Sr4CuZnW2O12 in #83 by DFT (r2SCAN) => bulk modulus 148 GPa
ordered ScMg0.75Zn0.25 in #123 by DFT (r2SCAN) => bulk modulus 57 GPa
La7Mo7O30 in #148 by r2SCAN+rVV10 => bulk modulus 124 GPa
Mg2FeIr5B2 in #127 by r2SCAN+rVV10 => bulk modulus 245 GPa
alpha-Li3BN2 by r2SCAN+rVV10 => bulk modulus 76 GPa
Li8AgTa7O24 in #1 by DFT (r2SCAN) => bulk modulus 75 GPa
BaRu2O6 in #162 by DFT (r2SCAN) => bulk modulus 100 GPa
Zr6C2N in #136 by DFT (r2SCAN) => bulk modulus 168 GPa